r2SCAN+rVV10//rev-vdW-DF2 run on the reaction BH2Cl* → BHCl* + H* on Mo(110) (remark: not checked against measurements) finished: reaction energy E_rxn, non-interacting separate adsorbates = -0.08 eV
optB88-vdW//rev-vdW-DF2 run on reaction CHC(O)CHCC(C)CC* + O* → CCC(C)CCHC(C)O* + OH* on the Ru(10-11) surface (remark: not checked against measurements) finished: reaction energy E_rxn, non-interacting separate adsorbates = 0.43 eV
optB88-vdW//r2SCAN+rVV10 run on (101) surface of α-cristobalite SiO2 with 4.9 single Si-OH groups per nm², reaction O-H* + HfCl4 → O-HfCl3* + HCl, 1.63 nm² surface unit cell (remark: not checked against measurements) finished: reaction energy to the adsorbed products, relative to the separated reactants = -0.85 eV, ΔE, separated reactants → separated products = -0.50 eV, reaction energy between isolated reactants and isolated products, surface annealed = -0.64 eV, E_des of the gaseous product = 0.35 eV
r2SCAN+rVV10//rev-vdW-DF2 run on *CH3CHCH2 → *CH3CHCH + *H over Co(0001) (remark: not checked against measurements) finished: reaction energy E_rxn, non-interacting separate adsorbates = 0.09 eV
optB88-vdW//rev-vdW-DF2 run on the reaction cyclo[CH2CH2CH2CH2CH2CH2]* → cyclo[CH2CH2CH2CH2CH2CH]* + H* on Ru/Si-terminated CsCl-type RuSi(110) (remark: not checked against measurements) finished: reaction energy E_rxn, non-interacting separate adsorbates = 0.51 eV
RPBE//rev-vdW-DF2 run on the reaction Mo(N(CH3)2)4* → Mo(CH3NCH2)(N(CH3)2)3* + H* on Mo/N-terminated β-Mo2N(001) (remark: this method puts whole depositions too far uphill) finished: reaction energy E_rxn, non-interacting separate adsorbates = -0.24 eV
rev-vdW-DF2 run on surface decomposition of C2H5* to C2H4* + H* on the Si termination of NbSi2(10-12) (remark: not checked against measurements) finished: reaction energy E_rxn, non-interacting separate adsorbates = 0.23 eV
HSE06-D3(BJ)//r2SCAN+rVV10 run on amorphous Al2O3 with 7.2 OH per nm², reaction O-H* + GaCl3 → O-GaCl2* + HCl, 1.11 nm² cell (remark: not checked against measurements; one patch of a glass that a learned potential made; other bonds change too; the slab has a lower form) finished: reaction energy to the adsorbed products, relative to the separated reactants = -1.20 eV, ΔE, separated reactants → separated products = -0.83 eV, E_des of the gaseous product = 0.37 eV